Crystal; Symmetry; System; Theory; Result
Al7 Ti3; C2/m; -; r2SCAN meta-GGA; average DOS within approximately ±0.2 eV of the Fermi level 0.441 states/eV per atom
TaCu5; Cmmm; on the lattice of TaRh5; r2SCAN+D3(BJ)-ATM; average DOS within approximately ±0.2 eV of the Fermi level 0.734 states/eV per atom
As2 Au1 Pt1; P3̄m1; -; DFT (PBEsol); "average DOS within approximately ±0.2 eV of the Fermi level 0.460 states/eV per atom; mean Fermi speed 5.977 10⁵ m/s"
Al4 Ga1 Pt1; P4/mmm; in the unit cell of PtAl₄Si; HSE06 hybrid DFT; average DOS within approximately ±0.2 eV of the Fermi level 0.271 states/eV per atom